Simulation summary

When B2BaGeSe6 (P1) is calculated with DFT (r2SCAN) (remark: signs depend on the cell's orientation), the electronic contribution to the Pockels coefficient r22 is 4.60 pm/V, the electronic contribution to the Pockels coefficient r11 is 2.24 pm/V, the electronic contribution to the Pockels coefficient r53 is -2.62 pm/V, the electronic contribution to the Pockels coefficient r31 is -2.39 pm/V, the electronic contribution to the Pockels coefficient r61 is -1.75 pm/V and the electronic contribution to the Pockels coefficient r13 is 0.95 pm/V.

When GaO6Tb3 (Cmc21) is calculated with DFT (r2SCAN) (remark: signs depend on the cell's orientation), the electronic contribution to the Pockels coefficient r33 is 0.47 pm/V, the electronic contribution to the Pockels coefficient r23 is -0.24 pm/V, the electronic contribution to the Pockels coefficient r51 is -0.30 pm/V, the electronic contribution to the Pockels coefficient r13 is -0.31 pm/V and the electronic contribution to the Pockels coefficient r42 is -0.23 pm/V.